NbSi3C4 [P3m1] by r²SCAN → density of states within about 0.4 eV of the Fermi energy 0.288 states/eV per atom